Within r²SCAN+rVV10, KB2F7 (C2) (remark: without LO-TO splitting) is found to have a highest zone-center phonon frequency of 1229 cm-1.